First-principles data

We ran r2SCAN+rVV10 on the reaction [C6H5S]* + HfCl4 → Cl* + [C6H5S]HfCl3 at a full inhibitor layer of benzenethiol (bound by PhSH + OH* → C6H5S* + H2O; 4.2 per nm²) on amorphous HfO2 with 6.7×10¹⁴ OH/cm² (simulation cell cross-section 1.19 nm²) (remark: not checked against measurements; in the adsorbed product the ligand only bridges to the surface; one patch of a glass that a learned potential made; other bonds change too) and found that its reaction energy (from the separated reactants to the adsorbed products) is -0.71 eV.
We ran HSE06-D3(BJ)//r2SCAN+rVV10 on the reaction O-[C5H13O2Si]* + Hf(MeCp)2Me(OMe) → O-Hf(MeCp)2(OMe)* + [C5H13O2Si]Me (Hf(MeCp)2Me(OMe) = methoxo(methyl)bis(methylcyclopentadienyl)hafnium) at a full inhibitor layer of trimethoxy(propyl)silane (bound by Si(nPr)(OMe)3 + H* → SiC5H13O2* + CH4O; 2.8 per nm²), less one molecule per cell, on amorphous SiO2 with 4.1×10¹⁴ OH/cm² (simulation cell cross-section 1.45 nm²) (remark: not checked against measurements; a spectator ligand has slipped on or left its metal; one patch of a glass that a learned potential made; the slab has a lower form) and found that its reaction energy (from the separated reactants to the adsorbed products) is 0.33 eV.
When the reaction Si-N + H2 → Si-H + H-N of one molecule with one Si-N bond in hydrogenated amorphous silicon nitride (SiN:H) with 20% H (modelled as Si44N62H26) (at one 1.8 Å bond picked as typical, with the attacked Si bonded to 4 N, and the leaving N to 3 Si at angles of 113° and 140° to the bond) is calculated with r2SCAN on r2SCAN+rVV10 geometries (remark: the same calculation in r2SCAN+rVV10 missed its lab check on reaction energies; the glass is a bond-switching model), the reaction energy (from the free gas and the empty glass, negative if favourable) is 1.36 eV.
We ran RPBE//r2SCAN+rVV10 on the reaction C (adatom) + Si (top layer) → C (top layer) + Si (adatom) (an adatom's exchange into the top layer) on clean strained Si(001)-(2×1), ε∥ = −1.5% (periodic surface cell, 2.29 nm²) (remark: not checked against measurements) and found that its reaction energy is -0.49 eV.